formula & symmetry & case & method & remark & highest-frequency Γ mode without LO–TO splitting [cm⁻¹] \\
\hline
Ga$_5$N$_4$As & Imm2, No. 44 & at the lattice parameters of Al$_5$N$_4$As & DFT (r2SCAN) & without LO-TO splitting & 713 \\